Computed values

compound & space group & system & method & remark & result & measured \\
\hline
ZnBeS2 & Pna21 & (320) surface & r2SCAN & - & surface energy 0.55 J/m2 & - \\
monoclinic Pr$_2$MgPdO$_6$ & P2$_1$/c & - & r2SCAN & - & density 6.94 g/cm³; energy above competing phases -70 meV/atom & - \\
orthorhombic Al$_2$SiO$_5$ & Pnnm & - & HSE06 & - & calculated least direct gap 6.83 eV & band gap = 9.2 eV (andalusite, 300 K, normal-incidence specular reflectance) \\
orthorhombic HfTaSi & Pnma & (103) surface & r2SCAN & - & work function 4.11 eV & - \\
tetragonal Ba$_3$Ge$_2$Si$_2$Te & I-42m & - & r2SCAN+rVV10 & - & formation energy -0.90 eV/atom & - \\
Ba7Ta6O21 & R-3m & - & r2SCAN & - & bulk modulus 142 GPa & - \\
monoclinic Sc$_5$W$_2$O$_{12}$ & C2/m & - & PBE0 & the magnetic order is undecided & largest atomic moment 0.16 μB; magnetisation 0.00 T; lead of parallel spins over the best other order -1 meV per magnetic atom & - \\
SmWN3 & Pna21 & - & HSE06 & - & formation energy -0.99 eV/atom & - \\